Calculated properties

Crystal  Case  Functional  Remark  ⁶⁷Zn quadrupole coupling C_Q (eQV_zz/h) [MHz]
low-density a-InGaZnO₄ (ρ = 5.24 g/cm³)  Zn atom (bonded to 4 O; 2.54 Å from the defect) at interstitial H (charge -1; as a hydroxyl; nearest metals Zn at 2.5 Å, In at 2.7 Å, Zn at 2.7 Å, Ga at 3.0 Å and Zn at 3.2 Å)  HSE06 on r2SCAN geometries  such values missed their lab check; a learned potential made the glass; metals trap two of the electrons, and in HSE06 such forms are almost never as stable as charge +1; includes a lasting rearrangement of the glass  -27.0